DFT results

When Co2FeF6 (C2/m, monoclinic) is calculated with r²SCAN+U, the bulk over shear modulus is 3.27, the longitudinal sound speed is 5.58 km/s, the transverse sound speed is 2.60 km/s, the mean sound speed is 2.93 km/s, the Debye temperature is 384 K and the minimum lattice thermal conductivity is 1.2 W/(m K).
We ran r²SCAN+rVV10 on CdF2·2H2O (C2/m, monoclinic) and found that its field gradient Vzz (H) is 3.42 ×10²¹ V/m², its field gradient's asymmetry (H) is 0.15, its quadrupole coupling size (H) is 0.236 MHz, its highest NQR line (H) is 0.186 MHz, its field gradient Vzz (F) is -3.03 ×10²¹ V/m² and its field gradient's asymmetry (F) is 0.85.
When LaAg2In (P63/mmc) is calculated with r²SCAN, the reflectance (450 nm) is 44 %, the reflectance (550 nm) is 51 %, the reflectance (633 nm) is 54 % and the reflectance (650 nm) is 55 %.
When LiAgMgBr4 (Imma) is calculated with r²SCAN+rVV10, the electron mass (along a) is 0.29 m_e, the electron mass (along c) is 0.29 m_e and the electron mass (along b) is 0.30 m_e.